First-principles data

## Sr₃CoNbO₇ [Aea2]
hybrid DFT (HSE06) results
calculated band gap: 1.76 eV

## YbCuBi [P63/mmc]
DFT (r2SCAN) results
bulk modulus: 54 GPa